First-principles data

BEEF-vdW predicts that a neutral $\mathrm{Cu_{Sn}}$ center in GaSn$_{2}$CuO$_{4}$ (C2/m, No. 12) (cell size N$_{atoms}$ = 32) has a total spin magnetic moment of the cell of 0.996 μB and a largest local magnetic moment (spin contribution) of 0.472 μB.
SevenNet-0 (machine-learned potential) predicts that Pb2Ti4O9F2 (C2/m) has a cell volume per atom of 12.9 Å^3/atom.
r2SCAN meta-GGA predicts that the SnLa$_{4}$Se$_{3}$(100) surface (I4/mmm, No. 139) (thickness t = 15.4 Å) has a computed bandgap of 0.00 eV.
DFT (PBEsol) predicts that a (001) film of TaRh2 (about 12 Å thick, with Ni for the outermost Rh) has a near-Fermi-level density of states (DOS, window half-width ≈ 0.2 eV) of 0.531 states/eV per atom.
GAM predicts that a neutral In vacancy in CaAg5In (I-4m2) (28-atom cell, from the pure elements) (remark: doubtful: it includes the strain energy of another functional's geometry) has a formation enthalpy of 0.62 eV.
DFT (PBEsol) predicts that a (11-20) film of Ta3TiC4 (about 8 Å thick ({110} on the underlying cubic axes), with Nb for the outermost Ta) has a near-Fermi-level density of states (DOS, window half-width ≈ 0.2 eV) of 0.357 states/eV per atom.
HSE06 hybrid DFT predicts that Pt$_{3}$CoFe$_{2}$ (P2/m, No. 10) has a computed bandgap of 0.00 eV.
DFT (PBEsol) gives Pb substituting for Bi in Pd9CuBi2 (P4/mmm) (1 in 4) an energy of substitution of 0.06 eV.
r2SCAN meta-GGA predicts that the CrSbSe(001) surface (P2$_{1}$3, No. 198) (thickness t = 6.3 Å) has an IP of 4.90 eV.
HSE06 hybrid DFT gives SnAg$_{3}$ (Imm2, No. 44) a near-Fermi-level density of states (DOS, window half-width ≈ 0.2 eV) of 0.245 states/eV per atom and an average v$_{F}$ of 11.41 10⁵ m/s.
HSE06 hybrid DFT predicts that the (100) surface of ScRh2Si2 (I4/mmm) (5.9 Å film) has a computed bandgap of 0.00 eV.
HSE06 hybrid DFT predicts that a $\mathrm{As_{Te}}$ center (site 1 of 5) in Cd$_{4}$Mg$_{2}$SeTe$_{5}$ (P3m1, No. 156) (on 1 of 15 sublattice sites) has a computed largest gap near E$_{F}$ of 1.426 eV and a computed energy of the lowest unoccupied state relative to the highest occupied state of 0.000 eV.